First-principles data

Task: estimate the BEEF-vdW result for Co₂PtNi₆ intermetallic in C2/m, #12 (remark: doubtful: it includes the strain energy of another functional's geometry).
Answer: formation energy 0.01 eV/atom

Task: estimate the DFT (LDA) result for Ga₄In₂Te₃S₃ in Cm, #8.
Answer: formation energy -0.47 eV/atom